We ran HSE06 on a Si dangling bond (backed by two Si and one Ge) with added H near the interface of SiO2 on Si0.5Ge0.5(001) strained to Si (located in Si$_{0.5}$Ge$_{0.5}$, interface 2 at a distance of 0.8 Å) (remark: one site in one model; a lower structure may be missing; this method missed its lab check) and found that its E$_{bind}$(H) referenced to H interstitial 8.4 Å deep in Si$_{0.5}$Ge$_{0.5}$, E$_{F}$ at valence-band maximum of Si$_{0.5}$Ge$_{0.5}$, positive for binding is 2.44 eV, its E$_{bind}$(H) w.r.t. H_i 8.4 Å into Si$_{0.5}$Ge$_{0.5}$, positive if bound, E$_{F}$ = E$_{midgap}$ of Si$_{0.5}$Ge$_{0.5}$ is 2.53 eV and its binding energy of H (positive for bound) referenced to the H interstitial 8.4 Å deep in Si$_{0.5}$Ge$_{0.5}$, E$_{F}$ at the conduction-band minimum of Si$_{0.5}$Ge$_{0.5}$ is 1.84 eV.